Compound	Space group	Theory	Result
C14H3F4	#174	r2SCAN, for the best-conducting or the mean polarisation	first plasmon energy Ep (best-conducting or mean polarisation) 1.81 eV
Pd2Ga2Al(0001)	#164	DFT (r2SCAN)	surface energy 1.32 J/m^2